{"compound": "RuCoNi2Si8", "space_group": "R-3m, #166", "system": "at 6 GPa", "method": "HISS", "mean atomic volume [Å3/atom]": 12.6}